Sr(AsF6)F (P-1), electrons
functional: r2SCAN + spin-orbit coupling
S (300 K, doping 1e+18 cm⁻³): -493 μV K⁻¹
S (300 K, doping 1e+19 cm⁻³): -297 μV K⁻¹
S (300 K, doping 1e+20 cm⁻³): -124 μV K⁻¹
S (300 K, doping 1e+21 cm⁻³): -33 μV K⁻¹

gallium telluride Ga2Te5 (I4/m, tetragonal), valence-band holes
functional: r2SCAN + spin-orbit coupling
remark: The undoped crystal's own electrons and holes change the coefficient by 10 μV/K or more up to 10¹⁸ per cm³ at 900 K, and the second set's often at heavier doping and lower temperature too. Those values hang on the gap, and on giving electrons and holes the same relaxation time. r2SCAN usually makes a gap too narrow. HSE06 gives these bands a gap of 1.44 eV
S (300 K, doping 1e+18 cm⁻³): 631 μV K⁻¹
S (300 K, doping 1e+19 cm⁻³): 433 μV K⁻¹
S (300 K, doping 1e+20 cm⁻³): 236 μV K⁻¹
S (300 K, doping 1e+21 cm⁻³): 57 μV K⁻¹